{"compound": "intermetallic Ca₂YZn₃", "space_group": "P4/mmm, #123", "method": "SCAN+rVV10", "density of states within about 0.2 eV of the Fermi energy [states/eV per atom]": 0.615}
{"compound": "SrCaAg", "space_group": "I4mm", "method": "r2SCAN+rVV10", "density of states within about 0.2 eV of the Fermi energy [states/eV per atom]": 0.817, "avg. Fermi velocity vF [10⁵ m/s]": 4.434}
{"compound": "iron disilicide", "space_group": "P4/mmm, #123", "system": "(110) facet, 9.5 Å thick film", "method": "DFT-LDA", "density of states within about 0.2 eV of the Fermi energy [states/eV per atom]": 0.513}
{"compound": "MgSc4Ag5", "space_group": "P4/mmm", "method": "HSEsol", "density of states within about 0.2 eV of the Fermi energy [states/eV per atom]": 0.568}
{"compound": "half-Heusler ZrRuSb", "system": "(110) facet, 15.5 Å thick film", "method": "r2SCAN meta-GGA", "density of states within about 0.2 eV of the Fermi energy [states/eV per atom]": 1.035}
{"compound": "Fe3Al", "system": "(10-10) film, about 9 Å thick ({10-10} on the underlying hexagonal axes), with Ru for the outermost Fe", "method": "HSE06 hybrid DFT", "density of states within about 0.2 eV of the Fermi energy [states/eV per atom]": 0.315, "electron spin polarization in an energy window around EF [%]": -18.82, "largest atomic spin magnetic moment [Bohr magnetons]": 3.009}
{"compound": "lanthanum ruthenium silicide (LaRuSi₂)", "space_group": "P2₁/m, #11", "system": "(010) facet, 8.2 Å thick film", "method": "r2SCAN+SOC", "density of states within about 0.2 eV of the Fermi energy [states/eV per atom]": 0.497}
{"compound": "Mg2Ir3Sb", "space_group": "P-3m1", "system": "(10-10) surface, 11.5 Å film", "method": "rev-vdW-DF2", "density of states within about 0.2 eV of the Fermi energy [states/eV per atom]": 0.385}
{"compound": "intermetallic Mo₅Ag", "space_group": "P2/m, #10", "method": "DFT (PBEsol)", "density of states within about 0.2 eV of the Fermi energy [states/eV per atom]": 0.629, "GH [GPa]": 77.47, "VRH-averaged elastic modulus E [GPa]": 209.9, "Voigt-Reuss-Hill Poisson ratio ν_VRH": 0.355, "longitudinal wave speed cL in a polycrystal [km s⁻¹]": 5.735, "aggregate shear-wave velocity VS [km s⁻¹]": 2.722}
{"compound": "intermetallic Ti₂Pd₂Ag", "space_group": "P4/mbm, #127", "system": "(100) facet, 3.7 Å thick film", "method": "HSE06 hybrid DFT", "density of states within about 0.2 eV of the Fermi energy [states/eV per atom]": 0.560}
{"compound": "intermetallic CoNi₂Cu₅", "space_group": "R3m, #160", "system": "(11-20) facet, 6.2 Å thick film", "method": "DFT (PBEsol)", "density of states within about 0.2 eV of the Fermi energy [states/eV per atom]": 0.822, "electron spin polarization in an energy window around EF [%]": -50.09, "largest atomic spin magnetic moment [Bohr magnetons]": 1.891}
{"compound": "Nb₃SiN", "space_group": "Cmcm, #63", "method": "DFT (PBEsol)", "density of states within about 0.2 eV of the Fermi energy [states/eV per atom]": 0.434, "GH [GPa]": 123.7, "VRH-averaged elastic modulus E [GPa]": 317.2, "Voigt-Reuss-Hill Poisson ratio ν_VRH": 0.282, "longitudinal wave speed cL in a polycrystal [km s⁻¹]": 7.277, "aggregate shear-wave velocity VS [km s⁻¹]": 4.008}
{"compound": "intermetallic Nb₆Mn₅Ru", "space_group": "Immm, #71", "system": "(001) facet, 6.5 Å thick film", "method": "PBEsol+SOC", "density of states within about 0.2 eV of the Fermi energy [states/eV per atom]": 0.991, "largest atomic spin magnetic moment [Bohr magnetons]": 1.895, "maximum on-site orbital magnetic moment (absolute value) [Bohr magnetons]": 0.020}
{"compound": "intermetallic Sc₃Ru₂Pt", "system": "slab cut parallel to the (101) plane, ~12 Å thick ({310} of the parent cubic lattice), outermost Ru replaced by Co", "method": "HSE06 hybrid DFT", "remark": "doubtful: the result may owe much to the strain of another method's geometry", "density of states within about 0.2 eV of the Fermi energy [states/eV per atom]": 0.362, "electron spin polarization in an energy window around EF [%]": -7.10}
{"compound": "Ta2Cr", "space_group": "I4/mmm", "system": "(001) surface, 19.3 Å film", "method": "r2SCAN+rVV10", "density of states within about 0.2 eV of the Fermi energy [states/eV per atom]": 0.851}
{"compound": "silver(II,III) oxide", "system": "slab cut parallel to the (010) plane, thickness ≈ 9 Å, N substituted for the outermost O", "method": "r2SCAN meta-GGA", "density of states within about 0.2 eV of the Fermi energy [states/eV per atom]": 0.368}
{"compound": "ReO3", "space_group": "P6/mmm", "system": "(10-10) surface, 9.3 Å film", "method": "DFT (PBEsol)", "density of states within about 0.2 eV of the Fermi energy [states/eV per atom]": 0.368}
{"compound": "RhInBi", "space_group": "F-43m", "system": "(110) surface, 20.5 Å film", "method": "SG4", "density of states within about 0.2 eV of the Fermi energy [states/eV per atom]": 0.495}
{"compound": "cobalt nickel oxide (Co₃NiO₈)", "space_group": "R-3m, #166", "system": "two-dimensional (2D) nanosheet, 1 layer thick", "method": "rVV10", "density of states within about 0.2 eV of the Fermi energy [states/eV per atom]": 0.629, "electron spin polarization in an energy window around EF [%]": -90.37, "largest atomic spin magnetic moment [Bohr magnetons]": 0.743}
{"compound": "Pd₂GeSi", "space_group": "P4mm, #99", "system": "(110) facet, 19.3 Å thick film", "method": "HISS", "density of states within about 0.2 eV of the Fermi energy [states/eV per atom]": 0.192}
{"compound": "intermetallic MgRu₂Sn₂", "space_group": "P4/mbm, #127", "method": "TM", "density of states within about 0.2 eV of the Fermi energy [states/eV per atom]": 0.405}
{"compound": "intermetallic Ag₂In₃", "space_group": "C2/m, #12", "system": "(100) facet, 13.5 Å thick film", "method": "HISS", "density of states within about 0.2 eV of the Fermi energy [states/eV per atom]": 0.307}
{"compound": "intermetallic V₈Cr", "space_group": "I4/mmm, #139", "method": "r2SCAN meta-GGA", "density of states within about 0.2 eV of the Fermi energy [states/eV per atom]": 1.507}
{"compound": "intermetallic VMo₂", "space_group": "P2₁/m, #11", "method": "rMS-RPBEl", "density of states within about 0.2 eV of the Fermi energy [states/eV per atom]": 0.612}